Computed values

At the r2SCAN+rVV10 level, a shorted capacitor of polar (Pca21) Hf0.5Zr0.5O2 (001) between W(110) electrodes (8 cation planes thick, ordered alloy, bcc W strained to fit the film, abrupt single-domain model, polarization counted from cubic fluorite, with Nb in place of the metal of the electrode's first plane at its top interface, polarized away from the top interface, at the interface that the polarization points away from) (remark: not checked against measurements) shows a surface density of contacts between the film's O and the electrode's Nb of 22.7 per nm², a length of the shortest contact between oxygen in the film and niobium in the electrode of 2.11 angstrom, a mean contact distance d(O_film–Nb_electrode) of 2.23 angstrom, a surface density of contacts between the film's Zr and the electrode's Nb of 15.1 per nm², a length of the shortest contact between zirconium in the film and niobium in the electrode of 2.96 angstrom and a mean contact distance d(Zr_film–Nb_electrode) of 3.60 angstrom.